Simulation summary

Within OFR2, orthorhombic Sn₃Ge₅ (Pmm2, No. 25) is found to have a ΔHf of 0.05 eV atom⁻¹.
Within optPBE-vdW, Hf2Zr2Se5Te3 (Pm) is found to have a ΔHf of -1.19 eV atom⁻¹.
Within PET-OMAD-S (machine-learned potential), BaAgCuAs2 (I-4m2) is found to have a ΔHf of -0.47 eV atom⁻¹.
Within LAK, ilmenite-type ZnSiO3 (R-3) is found to have a ΔHf of -2.41 eV atom⁻¹. In experiments on ZnSiO3 (phase not stated), the formation enthalpy is -1260 kJ/mol (298 K).
Within GAM, monoclinic ZrSe₂I₂ (C2/m, No. 12) (remark: doubtful: it includes the strain energy of another functional's geometry) is found to have a ΔHf of -0.72 eV atom⁻¹.
tetragonal LaZnGa₃ (I4mm, No. 107) was studied in r2SCAN, where its ΔHf equals -0.59 eV atom⁻¹.
Hg5SSeTe3 (R3m) was studied in SOGGA, where its ΔHf equals -0.11 eV atom⁻¹.
trigonal YLaAl₂Si₂ (P3̄m1, No. 164) was studied in r2SCAN, where its ΔHf equals -0.69 eV atom⁻¹.
cubic LiHfIrGe (F4̄3m, No. 216) was studied in PBEsol, where its ΔHf equals -0.75 eV atom⁻¹.
rhombohedral LaPdCu₂ (R3m, No. 160) was studied in WC, where its ΔHf equals -0.32 eV atom⁻¹.
Ti3N4 (R-3m) was studied in AM05, where its ΔHf equals -1.56 eV atom⁻¹.
Within r2SCAN, monoclinic In₂AlPAs₂ (Cm, No. 8) is found to have a ΔHf of -0.48 eV atom⁻¹.
Within MACE-MPA-0 (machine-learned potential), tetragonal Fe₆AlGe (P4/mmm, No. 123) is found to have a ΔHf of -0.13 eV atom⁻¹.
TiZnGa2 (P4/mmm) was studied in AM05, where its ΔHf equals -0.44 eV atom⁻¹.
W3Ta2C5 (P-6m2) was studied in PBEsol, where its ΔHf equals -0.26 eV atom⁻¹.
Within r2SCAN+SOC, TaIr2In (I4/mmm) is found to have a ΔHf of -0.45 eV atom⁻¹.
rhombohedral Nb₃W₃AlSn (R3, No. 146) was studied in MS-PBEl, where its ΔHf equals -0.08 eV atom⁻¹.
orthorhombic Ti₂PtPd₃ (Pmm2, No. 25) was studied in PET-OMAD-S (machine-learned potential), where its ΔHf equals -0.72 eV atom⁻¹.
rhombohedral Ti₂GaC (R3m, No. 160) was studied in rMS-RPBEl, where its ΔHf equals -0.79 eV atom⁻¹.
orthorhombic ScCo₂B₂ (Fddd, No. 70) was studied in r2SCAN, where its ΔHf equals -0.45 eV atom⁻¹.
hexagonal LuNiAs (P6₃/mmc, No. 194) was studied in SevenNet-0 (machine-learned potential), where its ΔHf equals -1.01 eV atom⁻¹.
BeMg3Se2Te2 (Pmm2) was studied in r2SCAN+rVV10, where its ΔHf equals -1.03 eV atom⁻¹.
Within WC, rhombohedral VMo₂N₃ (R32, No. 155) is found to have a ΔHf of -0.83 eV atom⁻¹.
Al2B6N5P3 (P3m1) was studied in PBEsol, where its ΔHf equals -0.59 eV atom⁻¹.
Within optB86b-vdW, tetragonal Y₆AgAu₃In₂ (I4mm, No. 107) (remark: doubtful: it includes the strain energy of another functional's geometry) is found to have a ΔHf of -0.69 eV atom⁻¹.
Within HSE06, tetragonal Ga₄GeSb₂Te (I4̄2m, No. 121) (remark: doubtful: it includes the strain energy of another functional's geometry) is found to have a ΔHf of -0.25 eV atom⁻¹.
AlSiO3 (P-31m) was studied in r2SCAN, where its ΔHf equals -2.77 eV atom⁻¹.
triclinic KLaIn₂I₅Cl (P1, No. 1) was studied in PBEsol, where its ΔHf equals -1.30 eV atom⁻¹.
orthorhombic NbWPd₂ (Pmmm, No. 47) was studied in OFR2, where its ΔHf equals -0.11 eV atom⁻¹.
Within r2SCAN, cubic ScZrRuZn (F4̄3m, No. 216) is found to have a ΔHf of -0.49 eV atom⁻¹.
trigonal In₂B₆N₅P₃ (P3m1, No. 156) was studied in r2SCAN, where its ΔHf equals -0.06 eV atom⁻¹.
tetragonal TaW₅Nb₂ (I4/mmm, No. 139) was studied in PET-OMat-S (machine-learned potential), where its ΔHf equals -0.05 eV atom⁻¹.